Computed values

ThCuPO (space group P4/nmm, no. 129), (100) slab, 7.7 Å thick layer / r²SCAN+D4 / E_vac − E_VBM 3.21 eV
CaP4 (space group P21/c, no. 14), (010) slab, 5.2 Å thick layer / r²SCAN+D3(BJ)-ATM / E_vac − E_VBM 5.32 eV
BaGeP2 (space group I-42d, no. 122), (110) slab, 20.3 Å thick layer / HSE06 / E_vac − E_VBM 4.04 eV
RbCaCl3 (space group P4/mbm, no. 127), (101) slab, 6.5 Å thick layer / HSE12 / E_vac − E_VBM 7.08 eV
MgMn2Cl6 (space group C2/m, no. 12), sheet, 1L nanosheet / r²SCAN+rVV10 (remark: not the ground state) / E_vac − E_VBM 6.89 eV
YTaIr2Sb2 (space group Pmn21, no. 31), (110) slab, 12.0 Å thick layer / r²SCAN / E_vac − E_VBM 3.84 eV
famatinite-type In0.25Ga0.75N, (100) slab, 9.3 Å thick layer / r²SCAN+rVV10 / E_vac − E_VBM 4.54 eV
NaH2I (space group P21/m, no. 11), sheet, 2L / HSE06+D3 / E_vac − E_VBM 6.61 eV